* NiSe4W (P2/c), uniaxially strained by -0.75% along [100]: r²SCAN lattice constant a 5.391 Å, lattice constant b 6.992 Å, lattice constant c 6.116 Å, density 8.047 g/cm³, mean distance to the nearest neighbour 2.423 Å, shortest distance from Ni to its first shell of neighbours 2.405 Å
* AgCoCu6 (Pmm2): GGA-PBEsol lattice constant a 2.561 Å, lattice constant b 8.404 Å, lattice constant c 4.441 Å, density 9.521 g/cm³, mean distance to the nearest neighbour 2.509 Å
* CdO (Fm-3m): r²SCAN lattice constant a 4.724 Å, density 8.091 g/cm³, mean distance to the nearest neighbour 2.362 Å, shortest distance from Cd to its first shell of neighbours 2.362 Å, longest distance from Cd to its first shell of neighbours 2.362 Å [lab value: a = 4.7 Å, density = 8.238 g/cm³ (monteponite, calculated from X-ray cell)]
* OSr2Te (P4/nmm), external pressure of 4 GPa: HSE lattice constant a 4.681 Å, lattice constant c 9.261 Å, density 5.219 g/cm³, mean distance to the nearest neighbour 2.607 Å, shortest distance from Sr to its first shell of neighbours 2.325 Å, longest distance from Sr to its first shell of neighbours 2.468 Å
* MgNiSc2 (P4/mmm): r²SCAN lattice constant a 3.190 Å, lattice constant c 7.743 Å, density 3.643 g/cm³, mean distance to the nearest neighbour 2.834 Å
* hexagonal Sb2Te: r2SCAN+D3(BJ) lattice constant a 4.307 Å, lattice constant c 17.77 Å, density 6.476 g/cm³, mean distance to the nearest neighbour 2.981 Å, shortest distance from Te to its first shell of neighbours 3.004 Å, longest distance from Te to its first shell of neighbours 3.164 Å [lab value: a = 4.274, c = 17.652 Å (trigonal)]
* Y6ScGaN8 (P2/m), +3% biaxial strain in the (001) plane: r²SCAN lattice constant a 6.085 Å, lattice constant b 3.473 Å, lattice constant c 10.96 Å, density 5.531 g/cm³, mean distance to the nearest neighbour 2.390 Å, shortest distance from Sc to its first shell of neighbours 2.330 Å
* Ge7S2SeTe4 (R3m): r²SCAN lattice constant a 4.037 Å, lattice constant c 75.01 Å, density 5.468 g/cm³, mean distance to the nearest neighbour 2.706 Å
* FeMn2Ni2Pt (P4mm): GGA-PBEsol lattice constant a 2.714 Å, lattice constant c 10.04 Å, density 10.74 g/cm³, mean distance to the nearest neighbour 2.512 Å
* CoFe3N4 (P-43m): r²SCAN lattice constant a 4.209 Å, density 6.292 g/cm³, mean distance to the nearest neighbour 1.818 Å, shortest distance from Fe to its first shell of neighbours 1.814 Å, longest distance from Fe to its first shell of neighbours 1.814 Å
* ordered Hg0.5Zn0.5Se0.125S0.125Te0.75 (P1): r²SCAN lattice constant a 8.438 Å, lattice constant b 8.445 Å, lattice constant c 8.752 Å, density 6.719 g/cm³, mean distance to the nearest neighbour 2.583 Å, shortest distance from Se to its first shell of neighbours 2.465 Å
* NbTe4Ti2 (C2/m), +1.5% (001) biaxial strain: GGA-PBEsol lattice constant a 14.49 Å, lattice constant b 3.713 Å, lattice constant c 6.923 Å, density 7.062 g/cm³, mean distance to the nearest neighbour 2.749 Å, shortest distance from Nb to its first shell of neighbours 2.755 Å
* Rb2VCl2Br4 (I4/mmm), spins parallel: GGA-PBEsol lattice constant a 7.257 Å, lattice constant c 9.972 Å, density 3.873 g/cm³, mean distance to the nearest neighbour 2.656 Å
* Mo2TaNbAs6 (Cm), at 3 GPa: r²SCAN lattice constant a 13.70 Å, lattice constant b 3.278 Å, lattice constant c 9.911 Å, density 8.467 g/cm³, mean distance to the nearest neighbour 2.514 Å, shortest distance from Nb to its first shell of neighbours 2.562 Å
* beta-BeO, -1% (001) biaxial strain: GGA-PBEsol lattice constant a 4.568 Å, lattice constant c 2.705 Å, density 2.944 g/cm³, mean distance to the nearest neighbour 1.614 Å, shortest distance from Be to its first shell of neighbours 1.614 Å, longest distance from Be to its first shell of neighbours 1.662 Å [lab value: unstrained BeO (beta, tetragonal, P42/mnm): density = 2.69 g/cm³; unstrained BeO (β, P42/mnm): a = 4.75, c = 2.74 Å (high-temperature phase, prepared at 2100 C, X-ray diffraction)]
* Al3Sc5 (P4/mmm): GGA-PBEsol lattice constant a 3.123 Å, lattice constant c 16.53 Å, density 3.148 g/cm³, mean distance to the nearest neighbour 2.947 Å